Computed values

## MgSc3In2 (P-3m1), (10-10) surface, 12.9 Å film
HISS results
density of states within about 0.2 eV of the Fermi level: 0.639 states/eV per atom

## HfPdGa2 (Pnma)
DFT (PBEsol) results
remark: without LO-TO splitting
highest zone-center phonon frequency: 244 cm⁻¹

## Fe5Al3B2 (P4/mbm, no. 127), neutral iron-site vacancy (4-fold site), 40-atom cell, μi = μi(pure element)
r2SCAN meta-GGA results
remark: doubtful
formation energy: 0.71 eV

## TaCoGe (F-43m, no. 216), nickel incorporated on the cobalt sublattice, 1/8 substitution
DFT-LDA results
remark: doubtful: it includes the strain energy of another functional's geometry
substitution energy: 0.96 eV

## Sc2Rh5CuB2 (P4/mbm, no. 127), nickel incorporated on the copper sublattice, 1/4 substitution
r2SCAN meta-GGA results
substitution energy: 0.36 eV

## Hg4S3Se (P3m1), Cl substituting for Se (site 2 of 2), 1 in 6
r2SCAN meta-GGA results
remark: doubtful
substitution energy: -0.43 eV

## YVO4 (I41/amd), Ge substituting for V, 1 in 6
DFT (PBEsol) results
substitution energy: 5.10 eV

## ScAlNb2O8 (Cm, no. 8), neutral oxygen-site vacancy (site 3 of 8), 36-atom supercell
DFT-LDA results
net spin moment of the cell: 1.988 μB
largest spin moment on one atom: 1.139 μB

## MnFe3Co(010) slab (Imm2, no. 44), 3.5 Å thick film
HSEsol results
calculated band gap: 0.00 eV

## IrCo6Ni5(001) slab (Immm, no. 71), 10.4 Å thick film
PET-OMat-S (machine-learned potential) results
surface energy: 2.47 J/m²

## Ti4IrAu (P4/mmm), (110) surface, 4.3 Å film
r2SCAN meta-GGA results
work function: 4.15 eV

## Ba2Au2SnAs (P-6m2, no. 187), neutral barium-site vacancy, 24-atom supercell
MS0 results
density of states within about 0.4 eV of the Fermi level: 0.490 states/eV per atom

## Cu6BiAsTe8 (Amm2, no. 38)
PET-OMAD-S (machine-learned potential) results
transverse speed of sound in a polycrystal: 1.416 km/s
elastic Debye temperature: 158.8 K

## Zr3NiCu2Al3 (P31m), Fe substituting for Cu, 1 in 6
r2SCAN meta-GGA results
density of states within about 0.4 eV of the Fermi level: 0.577 states/eV per atom

## ordered SnS1.2Se0.8 (P3m1, no. 156), neutral tin-site vacancy (site 1 of 5), 45-atom supercell
r2SCAN+D3(BJ) results
mean outward shift of the defect site's first shell of neighbours: 0.033 Å
largest shift of a host atom: 0.943 Å

## VCo2Pt (R-3m, no. 166), neutral cobalt antisite on the platinum site, 36-atom supercell
DFT (PBEsol) results
remark: doubtful
density of states within about 0.4 eV of the Fermi level: 0.774 states/eV per atom
spin polarisation near the Fermi level: -27.61 %
net spin moment of the cell: 9.17 μB
largest spin moment on one atom: 0.824 μB

## MgScCuZn (F-43m), (110) surface, 6.8 Å film
r2SCAN meta-GGA results
density of states within about 0.2 eV of the Fermi level: 0.636 states/eV per atom

## NbW4Mo (C2/m), (100) surface, 3.9 Å film
DFT (PBEsol) results
surface energy: 3.64 J/m²

## indium sulfide (R-3c, no. 167), gold incorporated on the indium sublattice, 1/12 substitution
evGW0@r2SCAN results
calculated widest gap near the Fermi level: 1.214 eV
calculated gap between filled and empty levels: 1.214 eV
measured: undoped In2S3 (β, I41/amd): band gap = 2.0 eV

## Ag2V3S6Se (P-62m)
r2SCAN meta-GGA results
lattice constant a: 5.518 Å
lattice constant c: 7.846 Å
density: 5.136 g/cm³
mean distance to the nearest neighbour: 2.373 Å
shortest distance between two atoms: 2.336 Å

## TiRh2Sn (I4/mmm)
SOGGA11 results
remark: doubtful: the average over energy may be far from the value at the Fermi level itself, and can even change the other way
density of states within about 0.4 eV of the Fermi level: 0.603 states/eV per atom

## Cd5S4Se (R-3m), (11-20) surface, 7.7 Å film
TM results
electron affinity: 4.79 eV

## lanthanum aluminum germanide (P6_3/mmc, no. 194), hafnium incorporated on the lanthanum sublattice (site 1 of 2), 1/12 substitution
MACE-MPA-0 (machine-learned potential) results
substitution energy: 2.07 eV

## Ru9Ir7 (P3m1)
SevenNet-0 (machine-learned potential) results
elastic constant C44: 48.76 GPa
Poisson's ratio (Hill average): 0.424